DFT results

When Pb2HfNbO6 (P4/mmm, No. 123) (-3% [100] uniaxial strain, lateral dimensions fixed) is calculated with DFT-PBE, the near-Fermi-level density of states (DOS, window half-width ≈ 0.2 eV) is 0.365 states/eV per atom, the E_strained − E_unstrained is 14.05 meV per atom and the uniaxial stress σ (positive in tension) is -11.28 GPa.